Computed values

CoNiAl2 (space group P4/mmm) by PBE => density of states within about 0.2 eV of the Fermi level 0.463 states/eV per atom, mean Fermi velocity 4.874 10⁵ m/s, spin polarisation near the Fermi level 19.04 %, largest spin moment on one atom 0.519 μB
MgHfO3 (space group I4/mcm, tetragonal) by HSE06 => calculated band gap 3.57 eV
ordered Ge0.25Si0.75C (space group Cm, monoclinic), +2% biaxial strain parallel to (001) by PBE => longest distance from C to its first shell of neighbours 1.957 Å, strain normal to the (001) plane -0.730 %
CaCrO4 (space group I4_1/amd, tetragonal), +0.75% biaxial strain parallel to (001) by PBE => strain normal to the (001) plane -0.375 %